[harmonic transition-state theory on RPBE//rev-vdW-DF2] the reaction HN(CH3)2* → N(CH3)2* + H* on Sc/Si-terminated ScSi(010) (axes c < a < b): log10(k_f/s⁻¹) at 200 °C = 3.1, log10(k_f/s⁻¹) at 300 °C = 4.8, log10(k_f/s⁻¹) at 400 °C = 5.9, common logarithm of the rate constant of the back reaction in s⁻¹ per site, at 300 °C and unit coverages = 0.6, log10 of the reaction probability per gas-surface collision at 300 °C = -7.6
[LAK on r2SCAN geometries] Ga2O3 with an amorphous structure, Ga atom (bonded to 5 O; 3.77 Å from the defect) at an O vacancy (charge 0; the missing O was bonded to 3 Ga; nearest metals Ga at 1.6 Å, Ga at 1.6 Å, Ga at 2.7 Å, Ga at 3.1 Å and Ga at 3.6 Å) (remark: such values missed their lab check; a learned potential made the glass; the sign means little, as η is near 1): C_Q(⁷¹Ga) = -9.5 MHz
[DFT-r2SCAN] HfO2 (polar orthorhombic Pca2₁) doped with Er on 6.25% of the cation sublattice and charge-balanced by vacancies on 1.56% of O sites, (111)-oriented film at -2% epitaxial strain, biaxial, one Hf30Er2O63 special quasirandom structure, uniform switching through the Pbcm phase, oxygen ions passing through the cation planes (remark: the same calculation in r2SCAN+rVV10 missed its lab check; real films switch at far lower fields): homogeneous-switching coercive field from the path's steepest slope, forward = 18.0 MV/cm, intrinsic coercive field from the maximum slope of the switching path, backward = 17.6 MV/cm
[optB88-vdW//rev-vdW-DF2] reaction HfH(cyclo[CCHCHCHCH])Cp(NH)Cl* → HfHCp(NH)Cl* + cyclo[CCHCHCHCH]* on Hf/N-terminated HfN(100) (remark: the same calculation in rev-vdW-DF2 missed its lab check; the saddle has no imaginary mode on a rigid slab): transition-state energy relative to the adsorbed reactant = 1.72 eV
[DFT-HSE06] alpha-Al2O3 (space group R-3c), Re on Al's site, net spin 1 μB at charge -1 and 0 μB at charge -2: (-/2-) charge transition level above the VBM = 7.11 eV, (-/2-) charge transition level below the CBM = 1.00 eV
[optB88-vdW//rev-vdW-DF2] transfer of one hydrogen atom from CH3OH* to the surface, leaving CH3O*, on Ru(0001) initially covered with 1.3 Cp rings/nm², simulation cell of 1.59 nm² in the surface plane (remark: the same calculation in rev-vdW-DF2 missed its lab check on clean surfaces' barriers; the clean surface's cell may differ in width): E_TS(covered) − E_TS(clean), both relative to the gas phase = -0.06 eV
[RPBE//r2SCAN+rVV10] Si0.5Ge0.5(100)-(2×1), with one H on each dimer atom, etch step (*Si)GeH3 + H(g) → *Si• + GeH4(g) (H• breaking the last Ge-Si back bond, from the Ge side; once the site has reacted with 2 H2), at a site with one Ge that starts bonded to H at 1.53, H at 1.53, H at 1.54 and Si at 2.40 Å, whose 2.40 Å bond breaks, 1.22 nm² cell (remark: r2SCAN+rVV10 missed its lab check on barriers; no saddle was found; one random arrangement of the alloy; semilocal DFT tends to lower or remove radicals' barriers): effective barrier (largest energy rise from an earlier to a later state along the pathway, including desorption) = 0.07 eV
[rev-vdW-DF2 on r2SCAN+rVV10 geometries] borophosphosilicate glass (Si28B6P4O75, B:P:Si = 3:2:14), reaction B-O + HBr → B-Br + H-O of one molecule with one B-O bond, at one 1.37 Å bond of the attacked BO3 unit, selected for low transition-state energy, the leaving O bridging 1 B and 1 Si at an angle of 118° (remark: barely checked against measurements; the glass is a bond-switching model; probably about 0.2 eV too low, to judge by coupled cluster on molecules; the attacked bond doesn't fully break): barrier height ΔE‡ relative to the infinitely separated molecule and glass = 0.70 eV, E_act with respect to the molecule's most favorable state next to the bond = 1.09 eV
[LAK ΔSCF on r2SCAN geometries] amorphous In-Ga-Zn oxide (In:Ga:Zn = 1:1:4), Zn atom (neighbours O at 1.93, 1.94 and 2.05 Å; H at 1.86 Å; nearest metal Zn at 2.91 Å; 1.86 Å from the defect) at an O vacancy holding one H (charge +1; as H on metal; the missing O was bonded to 2 In and 2 Zn; nearest metals In at 1.9 Å, Zn at 2.0 Å, Zn at 2.2 Å, In at 3.0 Å and Ga at 3.0 Å) (remark: not checked against measurements; a learned potential made the glass; without the cell's charged background, about 0.2 eV higher per unit of positive charge): ΔE_B(Zn 2p) with respect to the pristine-film Zn average = 0.80 eV
[r2SCAN+rVV10] bare Pd(111) surface, surface Pd atom (bonded to 9 Pd, and to N of the adsorbate; 0.2 Å above the adsorbate-free surface's top heavy atom) beside intact adsorbed SiMe3(NMe2), areal coverage of 0.95 per square nanometer: minimum Pd–Pd bond length = 2.77 Å, maximum bond distance r_max(Pd–Pd) = 2.89 Å, r(Pd_surf–N_ads) = 2.28 Å
[DFT-r2SCAN] o-hafnium oxide (space group Pca21), In atom occupying a Hf lattice site (In_Hf), total magnetic moment 2 μB for q = +1 and 1 μB for q = 0 (remark: the same atoms are lower as another defect; one charge would lose its carrier to a band; from an extrapolated curve; such values missed their lab check): reorganisation energy λ for q = +1, starting at the q = 0 equilibrium geometry = 0.57 eV, Huang–Rhys S of the final charge state +1 after a vertical transition at the geometry of charge state 0 = 17
[DFT-HSE06] vacant In site near the boundary between non-crystalline HfO2 and non-crystalline In2O3, 3.0 Å from interface 1 on the amorphous In2O3 side (remark: one site in one model; one charge is only metastable; the glass itself may hold the carrier; includes a wider rearrangement of the stack; this method missed its lab check): thermodynamic charge-state transition energy (-1/-2) measured from the valence band top of amorphous In2O3 = 2.82 eV, thermodynamic charge-state transition energy (-1/-3) measured from the valence band top of amorphous In2O3 = 2.08 eV